Calculations on the aqueous conversion of [Cu(CH3O3S)(H2O)3] (roughly tetrahedral, singlet, ligand bound by 1 sulfuryl O) to [Cu(CH3O3S)(H2O)2] (T-shaped, singlet, ligand bound by 1 sulfuryl O) (balanced by liquid water; ligand, in any protonation state: methanesulfonate) with PBE0-D3(BJ)/SMD//B3LYP-D4 with no outer waters (remark: not checked against measurements) yield a standard Gibbs free energy change at 25 °C of -9.4 kJ/mol.
With RPBE + Boltzmann transport with electron-phonon scattering, we obtain for hexagonal Cu₂La (P6/mmm, No. 191) (remark: the same calculation in r2SCAN missed its lab check on Hall coefficients for a constant mean free path) a low-field ordinary Hall constant at 295 K for a field applied along the a direction (positive if hole-like) of -0.437 ×10⁻¹⁰ m³/C, a weak-field ordinary Hall constant at 295 K for a c-axis field (positive if hole-like) of -0.910 ×10⁻¹⁰ m³/C, a direction-averaged ordinary low-field Hall coefficient RH at 295 K (negative for electrons) of -0.595 ×10⁻¹⁰ m³/C and a lattice-scattering-limited Hall mobility at 295 K based on averages over directions of 3.1 cm2/V·s.
Calculations on rutile TiO2 with 2 Al for Ti and 1 O vacancy in 8 formula units (lowest arrangement found, (101) film at 0% biaxial strain, space group Cm, the ideal rutile cell's axes, single domain at 0 K and fixed strain) with r2SCAN+rVV10 with PBEsol's Born charges and ε∞ (remark: this method missed its lab check; r2SCAN+rVV10 missed a lab check of how strain shifts anatase's soft mode; undoped rutile TiO2 comes out much too soft) yield a P_ind normal to the film (E = 1 MV/cm, softer sense) of 5.16 μC/cm2 and an energy-storage density W at 1 MV/cm normal to the film in the softer sense of 2.56 J/cm³.
With harmonic transition-state theory on optB88-vdW//rev-vdW-DF2, we obtain for the reaction Ru(C6H6)(chd)* → Ru(cyclo[CCHCHCHCHCH])(chd)* + H* on Ru(0001) precovered with 2.5 CN per nm² (1.59 nm² cell, chd: 1,3-cyclohexadiene) (remark: the same calculation in rev-vdW-DF2 missed its lab check on clean surfaces' barriers) a lg(k_fwd/s⁻¹) at 200 °C of 6.0, a lg(k_fwd/s⁻¹) at 300 °C of 7.2, a lg(k_fwd/s⁻¹) at 400 °C of 8.1 and a lg(k_rev/s⁻¹) at 300 °C, site-normalised, unit coverages of -16.1.
With ωB97M-V//ωB97X-D3(BJ), we obtain for the homogeneous gas reaction in which WO₂Cl₂ and BH₃ swap ligands to yield WH(O)₂Cl and BH₂Cl (remark: not checked against measurements) an enthalpy of reaction at 298 K of 23.6 kJ/mol, a reaction Gibbs free energy (T = 100 °C, p = 1 bar) of 14.9 kJ/mol, a reaction Gibbs free energy (T = 200 °C, p = 1 bar) of 12.6 kJ/mol, a reaction Gibbs free energy (T = 300 °C, p = 1 bar) of 10.4 kJ/mol and a reaction Gibbs free energy (T = 400 °C, p = 1 bar) of 8.1 kJ/mol.
Calculations on wurtzite AlN doped with 41.7% Sc on the cation sites ((0001) film, εxx = εyy = -1%, single SQS cell (Al₂₈Sc₂₀N₄₈), single ferroelectric domain) with DFT (r2SCAN) (remark: not checked against measurements; functionals disagree widely) yield a piezoelectric coefficient e33 of 2.27 C/m2.
With rev-vdW-DF2 on r2SCAN+rVV10 geometries, we obtain for one CO molecule in porous carbon-doped oxide (SiCOH) with a methyl-to-silicon ratio of 2:3 (Si₂₇C₁₈O₄₅H₅₄ supercell) (remark: not checked against measurements; the glass is a bond-switching model) a median over 5 cells of the minimum solution energy (relative to the free gas, negative if bound) of -0.22 eV.
Calculations on clean amorphous HfO₂ with adsorbed SiH₄ (undissociated, 0.84 molecules/nm²) with r2SCAN+rVV10 (remark: one small patch, and a learned potential made the glass; at best metastable, as a reacted form is lower in r2SCAN+rVV10) yield a Bader net charge on the adsorbed molecule or its fragments of 0.20 e and an adsorbate-induced shift of the vacuum level of 0.26 eV.